First-principles data

## As-doped Si$_{3}$Ge (P-4m2, 1.04% of Si sites substituted, 3.8×10²⁰ cm⁻³), chemically ordered alloy, neutral supercell dopants, site coordinated by 2 Si + 2 Ge, host r2SCAN lattice constants, mm2 site symmetry, SOC neglected
TASK on r2SCAN geometries results
remark: not checked against measurements; another form is close in energy, and other methods may prefer it
Fermi level above the conduction band edge (undoped host with as many electrons in rigid bands): 0.347 eV
density of states at the Fermi level (undoped host with as many electrons in rigid bands): 2.8e+21 per eV per cm³

## ZnSe (F-43m) with 6.25% of the Zn atoms replaced by Al (1.4×10²¹ cm⁻³), regularly spaced neutral dopants, constrained to the pristine r2SCAN cell, no SO coupling
HSE06 on r2SCAN geometries results
remark: not checked against measurements
Fermi level above the conduction band edge (undoped host with as many electrons in rigid bands): 1.405 eV
density of states at the Fermi level (undoped host with as many electrons in rigid bands): 5.7e+21 per eV per cm³

## antimony-doped Zn$_{2}$SnO$_{4}$ (P$_{4122}$) with Sb substituting on 6.25% of Sn sites (7.7×10²⁰ cm⁻³), regularly spaced neutral dopants, constrained to the pristine r2SCAN cell, no SO coupling
TASK on r2SCAN geometries results
remark: not checked against measurements
Fermi level above the conduction band edge (undoped host with as many electrons in rigid bands): 0.888 eV
density of states at the Fermi level (undoped host with as many electrons in rigid bands): 1.6e+21 per eV per cm³

## MoSe$_{2}$ (2H polytype, P63/mmc) containing 6.7×10²⁰ Re atoms per cm³ on 4.17% of its Mo lattice sites, bulk layered material, ordered neutral dopants, lattice constants fixed at pristine r2SCAN+rVV10 values, SOC neglected
TASK on r2SCAN+rVV10 geometries results
remark: not checked against measurements; the sampled k-points may miss some valleys
Fermi level above the conduction band edge (undoped host with as many electrons in jellium): 0.082 eV

## InN (P63mc) with Te on 6.25% of the N sites (2.0×10²¹ cm⁻³), periodic array of neutral dopants, at the undoped r2SCAN lattice, no spin-orbit coupling
HSE06 on r2SCAN geometries results
remark: not checked against measurements
Fermi level above the conduction band edge (undoped host with as many electrons in jellium): 2.175 eV

## MgZnO2 (Pmc21) with Si on 6.25% of the Mg sites (1.3×10²¹ cm⁻³), ordered alloy, periodic array of neutral dopants, at the undoped r2SCAN lattice, no spin-orbit coupling
LAK on r2SCAN geometries results
remark: not checked against measurements
Fermi level above the conduction band edge (undoped host with as many electrons in jellium): 1.560 eV

## InAs (F-43m) with Zr on 3.12% of the In sites (5.6×10²⁰ cm⁻³), periodic array of neutral dopants, at the undoped r2SCAN+rVV10 lattice, site symmetry 222, no spin-orbit coupling
TASK on r2SCAN geometries results
remark: not checked against measurements; another form is close in energy, and other methods may prefer it; the band is ill-defined at some k-points; dopant states pin the Fermi level, so the carrier count is an estimate
Fermi level above the conduction band edge: 0.451 eV

## AlP (F-43m) with Se on 3.12% of the P sites (7.6×10²⁰ cm⁻³), periodic array of neutral dopants, at the undoped r2SCAN lattice, no spin-orbit coupling
HSE06 on r2SCAN geometries results
remark: not checked against measurements
Fermi level above the conduction band edge (undoped host with as many electrons in rigid bands): 0.363 eV
density of states at the Fermi level (undoped host with as many electrons in rigid bands): 3.6e+21 per eV per cm³

## P4̅m2 InAlP$_{2}$ with Se at 6.8×10²⁰ cm⁻³ on 3.12% of P sites, periodically doped ordered alloy, neutral impurities, r2SCAN cell parameters from before doping, excluding SOC
HSE06 on r2SCAN geometries results
remark: not checked against measurements; the sampled k-points may miss some valleys
Fermi level above the conduction band edge (undoped host with as many electrons in jellium): 0.309 eV

## Ia-3 phase of In$_{2}$O$_{3}$ with antimony incorporated at 1.56% of its indium sites (4.8×10²⁰ dopants per cm³), ordered array of neutral impurities, 6 nearest-neighbor O, pure host's r2SCAN lattice, spin-orbit coupling neglected
r²SCAN results
remark: not checked against measurements
Fermi level above the conduction band edge (undoped host with as many electrons in jellium): 1.212 eV

## anatase TiO2 (I41/amd) with Sb on 6.25% of the Ti sites (1.8×10²¹ cm⁻³), periodic array of neutral dopants, at the undoped r2SCAN lattice, no spin-orbit coupling
HSE06 on r2SCAN geometries results
remark: not checked against measurements; the Fermi level is uncertain
Fermi level above the conduction band edge: 0.529 eV

## BP (F-43m) with 3.12% of the B atoms replaced by Sn (1.3×10²¹ cm⁻³), regularly spaced neutral dopants, constrained to the pristine r2SCAN cell, no SO coupling
HSE06 on r2SCAN geometries results
remark: not checked against measurements
Fermi level above the conduction band edge (undoped host with as many electrons in jellium): 0.312 eV

## chlorine-doped c-ZnS (F-43m) (Cl on 6.25% of S sites, 1.6×10²¹ Cl atoms per cm³), regularly spaced neutral dopants, constrained to the pristine r2SCAN cell, no SO coupling
r²SCAN results
remark: not checked against measurements; the sampled k-points may miss some valleys
Fermi level above the conduction band edge: 1.134 eV

## CdTe (F-43m) at a substitutional I doping level of 4.5×10²⁰ cm⁻³ (Te-site dopant fraction x = 3.12%), periodic doping, neutral charge state, lattice vectors held at pristine r2SCAN+rVV10 values, SOC off
HSE06 on r2SCAN geometries results
remark: not checked against measurements; the sampled k-points may miss some valleys
Fermi level above the conduction band edge: 1.035 eV

## InAlP$_{2}$, P-4m2 phase, with 6.25% of P replaced by Se (1.4 × 10^21 cm^-3), periodically doped ordered alloy, neutral impurities, r2SCAN cell parameters from before doping, excluding SOC
HSE06 on r2SCAN geometries results
remark: not checked against measurements; the sampled k-points may miss some valleys
Fermi level above the conduction band edge: 0.421 eV

## I-doped wurtzite CdS (P6₃mc) with I on 2.78% of the S sites (5.5×10²⁰ cm⁻³), periodic doping, neutral charge state, lattice vectors held at pristine r2SCAN+rVV10 values, SOC off
HSE06 on r2SCAN geometries results
remark: not checked against measurements
Fermi level above the conduction band edge (undoped host with as many electrons in jellium): 0.972 eV

## Zn2SnO4 (P4122) with F on 3.12% of the O sites (1.5×10²¹ cm⁻³), periodic array of neutral dopants, site beside 3 Zn and 1 Sn, at the undoped r2SCAN lattice, site symmetry 1, no spin-orbit coupling
HSE06 on r2SCAN geometries results
remark: not checked against measurements; another form is close in energy, and other methods may prefer it
Fermi level above the conduction band edge: 1.413 eV

## P6_3mc ZnO with a substitutional Mo_Zn concentration of 5.9×10²⁰ cm⁻³ (1.39% of Zn sites), ordered doping, neutral 3m-symmetry centers, lattice parameters constrained to undoped r2SCAN values, excluding spin-orbit coupling
TASK on r2SCAN geometries results
remark: not checked against measurements
Fermi level above the conduction band edge (undoped host with as many electrons in rigid bands): 1.139 eV
density of states at the Fermi level (undoped host with as many electrons in rigid bands): 2e+21 per eV per cm³

## heavily vanadium-doped ZnO (P63mc, 6.25% of the zinc replaced, 2.6×10²¹ dopant atoms/cm³), regularly spaced neutral dopants, constrained to the pristine r2SCAN cell, no SO coupling
r²SCAN results
remark: not checked against measurements
Fermi level above the conduction band edge (undoped host with as many electrons in jellium): 1.785 eV

## ZnSe (F-43m) with 6.25% of the Se atoms replaced by Cl (1.4×10²¹ cm⁻³), regularly spaced neutral dopants, constrained to the pristine r2SCAN cell, no SO coupling
HSE06 on r2SCAN geometries results
remark: not checked against measurements; the sampled k-points may miss some valleys
Fermi level above the conduction band edge: 1.440 eV

## wurtzite CdS (P63mc) with Al on 1.39% of the Cd sites (2.8×10²⁰ cm⁻³), periodic array of neutral dopants, at the undoped r2SCAN+rVV10 lattice, no spin-orbit coupling
r²SCAN results
remark: not checked against measurements
Fermi level above the conduction band edge: 0.674 eV

## anatase TiO2 (I41/amd) with W on 3.12% of the Ti sites (9.1×10²⁰ cm⁻³), periodic array of neutral dopants, at the undoped r2SCAN lattice, no spin-orbit coupling
r²SCAN results
remark: not checked against measurements; the Fermi level is uncertain
Fermi level above the conduction band edge: 0.454 eV

## BP (F-43m) at a substitutional S doping level of 6.7×10²⁰ cm⁻³ (P-site dopant fraction x = 1.56%), regularly spaced neutral dopants, constrained to the pristine r2SCAN cell, no SO coupling
LAK on r2SCAN geometries results
remark: not checked against measurements
Fermi level above the conduction band edge: 0.181 eV

## wurtzite CdS (P6₃mc) with an Br-for-S substitution of 6.25%, 1.2×10²¹ per cm³, periodic doping, neutral charge state, lattice vectors held at pristine r2SCAN+rVV10 values, SOC off
TASK on r2SCAN geometries results
remark: not checked against measurements
Fermi level above the conduction band edge (undoped host with as many electrons in rigid bands): 1.203 eV
density of states at the Fermi level (undoped host with as many electrons in rigid bands): 2.4e+21 per eV per cm³